Simulation summary

Task: estimate the LAK result for PbGeAs2 [I-42d] (remark: doubtful: it relaxed to a cell whose proportions differ from the given one's by over 8%).
Answer: median optical transition energy 2.129 eV